First-principles data

r2SCAN meta-GGA gives a neutral Ga vacancy in Mg3Ga (Pmmn) (32-atom cell) an average nearest-neighbor outward relaxation at the defect site of -0.013 Å and a largest host-atom relaxation distance of 0.119 Å.
r2SCAN meta-GGA gives a (11-20)-cut slab of LaHg2 (slab thickness of about 8 Å) a workfunction of 3.86 eV.
r2SCAN+D3(BJ) predicts that Ge_S in hexagonal cadmium sulphide (1 of 24 replaced) has a total spin magnetic moment of the cell of 2 μ_B and a maximum atom-resolved spin moment of 0.562 μ_B.
r2SCAN meta-GGA predicts that magnesium acetylide (C2/m) has an effective mass of electrons of 0.46 m_e.
DFT (PBEsol) gives TlSbO4 (Cmmm) a cell length a of 6.853 Å, a unit-cell edge length b of 7.217 Å, a c lattice constant of 3.237 Å, a volumetric mass density of 8.093 g cm⁻³, a mean nearest-neighbour (NN) spacing of 2.033 Å and a min. internuclear distance of 1.967 Å.
HSE06 hybrid DFT predicts that neutral Rh_Ti in TiRh7 (Fm-3m) (32 atoms/cell) has a DOS near EF (about ±0.4 eV) of 0.792 states/eV per atom.
r2SCAN meta-GGA predicts that the (001) surface of AgSn2Bi (Cmcm) (8.5 Å film) has a workfunction of 4.34 eV.
DFT (PBEsol) predicts that Cd substituting for Cu in Sr2IrCuO6 (I4/m) (1 in 5) (remark: not the ground state) has a ΔE_sub of -0.44 eV.
HSE06 hybrid DFT predicts that Bi5Se8 (F-43m) (remark: doubtful: it includes the strain energy of another functional's geometry) has an E_form of -0.28 eV per atom.
PBEsol+DMFT predicts that the (110) surface of Co3GaAl2 (P4/mmm) (4.0 Å film) has a largest lasting magnetic moment of any d shell in the paramagnetic regime of 0.600 μ_B, a largest equal-time local magnetic moment of any d shell of 1.465 μ_B and a quasiparticle mass renormalization of 2.110.
DFT-LDA gives a (001) film of ZrO2 (about 8 Å thick, with Se for the outermost O) an E_vac − E_CBM of 5.33 eV.
DFT (PBEsol) gives Mg2BiPO6 (Cmcm) a calculated width of the largest electronic gap close to EF of 3.675 eV and a calculated E_LUMO − E_HOMO of 3.675 eV.
HSEsol gives the (110) surface of IrRhCoAl3 (P4mm) (6.2 Å film) (remark: doubtful) a magnetic moment of 0.19 Bohr magnetons per atom.
TASK gives Mg2SiSe4 (Fd-3m) a calculated energy band gap of 1.34 eV.
r2SCAN+D3(BJ) predicts that Sb6STe8 (Cm) has an effective mass of electrons of 0.31 m_e.
PET-OMat-S (machine-learned potential) gives LuIrAl (P-62m) an E_form of -0.98 eV per atom.
r2SCAN meta-GGA predicts that the CoPdNi2(110) surface (P4/mmm) (t_film = 9.1 Å) has a DOS near EF (about ±0.2 eV) of 1.038 states/eV per atom, a spin polarization near the Fermi level of -70.29 % and a maximum atom-resolved spin moment of 2.151 μ_B.
HSE06 hybrid DFT predicts that Ga_Zn in HfIr2Zn (Fm-3m) (1 of 8 replaced) (remark: doubtful) has a ΔE_sub of -0.12 eV.
r2SCAN+D3(BJ) gives neutral F_i in Cs2Cu3HfF12 (R-3m) (36-site supercell, all Δμ = 0 relative to the elemental phases) (remark: not the ground state; doubtful: it includes the strain energy of another functional's geometry) a formation enthalpy of -1.14 eV.
sX-LDA predicts that the Mg2Cd2S3Te(11-20) surface (P3m1) (t_film = 6.3 Å) has an E_vac − E_CBM of 3.69 eV.
r2SCAN meta-GGA gives Cd_Si in diiron silicide (P-3m1) (1 of 12 replaced) (remark: doubtful) a DOS near EF (about ±0.4 eV) of 0.566 states/eV per atom, a spin polarization near the Fermi level of -9.36 %, a total spin magnetic moment of the cell of 37.25 μ_B and a maximum atom-resolved spin moment of 2.764 μ_B.
PET-OMAD-S (machine-learned potential) predicts that neutral Va_Te (site 4 of 5) in Zn6SeTe5 (Pm) (24-site supercell, all Δμ = 0 relative to the elemental phases) has a formation enthalpy of 3.22 eV.
DFT (PBEsol) predicts that Ti2Fe (I4/mmm) has a bulk modulus B of 165 GPa.
r2SCAN meta-GGA gives CdPbP2 (I-42d) a bulk modulus B of 56 GPa.